Computed values

compound	symmetry	case	method	remark	result
bare Cu(111)	-	Hf atom (bonded to 4 O, and to 2 Cu of the surface) of intact adsorbed Hf(OtBu)4, coverage 0.67 per nm²	PBEsol ΔSCF on r2SCAN+rVV10 geometries	its lab check passed, but had no case like this; its calibration, in a metal, may not carry over; less sure for a transition metal in a compound	Hf 4f7/2 binding energy (referenced to the Fermi level, calibrated to one measured line) 15.68 eV
bixbyite Y2O3	-	calcium substitutional on yttrium neighboring a nitrogen substitutional on oxygen, charge +1, spin 1/2, on the Y site with 6 O at a mean 2.28 Å, about C1 symmetry, nucleus: O with 4 Y at 2.27 to 2.33 Å, 2.89 Å from the atom with the most spin	HSE06 hybrid DFT	-	integrated p spin density inside the atomic PAW sphere 0.015 electrons
excess Co atom in borophosphosilicate glass with B/Si = 3/14 and P/Si = 2/14	-	midgap Fermi level	PBEsol on r2SCAN geometries	not checked against measurements; the glass is a bond-switching model	most stable charge state 1 e
a-GaZnO (Ga:Zn = 5:1)	-	O atom (bonded to 3 Ga; 3.36 Å from the defect) at interstitial H (charge -1; as a hydroxyl; nearest metals Zn at 2.3 Å, Ga at 2.3 Å, Ga at 2.4 Å, Ga at 2.7 Å and Ga at 3.0 Å)	HSE06 on r2SCAN geometries	such values missed their lab check; a learned potential made the glass; metals trap two of the electrons; includes a lasting rearrangement of the glass	¹⁷O quadrupole coupling C_Q (eQV_zz/h) 5.82 MHz
Be-doped 3C-SiC (F-43m) with 6.25% of the Si sites substituted (3.0×10²¹ cm⁻³)	-	periodic impurity array (q = 0), undoped r2SCAN latt. params., site sym. -43m, w/o SOC	TASK on r2SCAN geometries	the same calculation in HSE06 missed its lab check; another form is close in energy, and other methods may prefer it	calculated carrier-induced bandgap shift at matched hole density (undoped host, uniform neutralising background) 0.163 eV; optical mass m_opt with the acceptors replaced by host atoms and jellium at the same hole count 0.739 m0; unscreened plasma energy Ep of the host crystal with the same hole density compensated by jellium instead of dopant ions 3.36 eV
NbC	Fm-3m	Cl migration by the interstitial mechanism, at rest Cl takes a site of C and pushes that atom out, at the highest saddle for diffusion in three dimensions, Cl next to 4 C and 3 Nb	r2SCAN meta-GGA	-	shortest Cl-C interatomic distance 1.89 angstrom; shortest Cl-Nb interatomic distance 2.26 angstrom; shortest distance from Cl to any C site of the undistorted host lattice 1.53 angstrom; Cl jump distance 1.55 angstrom
densified amorphous SiO2	-	reaction Si-O + HCl → Si-Cl + H-O of one molecule with one Si-O bond, at one 1.65 Å bond picked for a low product, with the attacked Si bonded to 4 O, and the leaving O to 2 Si at an angle of 123° to the bond	r2SCAN+rVV10	not checked against measurements; the glass is a bond-switching model	energy of the unreacted molecule adjacent to the bond vs. the isolated molecule and guest-free glass 0.49 eV
bare (010)-oriented β-Ga2O3 surface	-	surface Ga atom (bonded to 5 O; 1.7 Å below the adsorbate-free surface's top heavy atom) beside the adsorbed product of the step TiCl4 → TiCl3* + Cl*, adsorbate coverage of 0.73 per nm²	r2SCAN ΔSCF on r2SCAN+rVV10 geometries	its lab check passed, but had no case like this; the surface is metastable, as it has a lower form; the product may have lower forms	Ga 2p3/2 chemical shift referenced to the substrate's own Ga 2p3/2 line 0.77 eV; ΔBE_initial(Ga 2p3/2) vs. substrate peak 0.87 eV; core-hole screening contribution to the Ga 2p3/2 BE shift relative to the substrate signal -0.10 eV